Simulation summary

C2SiTi in #156, at 3 GPa; hybrid DFT (HSE06); calculated minimum vertical band gap 1.725 eV
I5InK2 in #5; hybrid DFT (HSE06); calculated minimum vertical band gap 2.973 eV
BaMoO4 (barium molybdate) in #63, at the lattice parameters of SrMoO4; GW (G₀W₀@PBEsol); calculated minimum vertical band gap 6.130 eV [observed: unstrained BaMoO4 (scheelite, I41/a): optical gap = 4.3 eV (powder, solid-state synthesis at 900 C, crystallite size 154 nm, UV-Vis absorption)]
zincblende beryllium sulfide in #216, biaxially strained by +1% in the (110) plane; sX-LDA; calculated minimum vertical band gap 6.338 eV; strain-induced change in total energy 1.951 meV per atom; direction-averaged in-plane stress σip (positive for tension) 2.353 GPa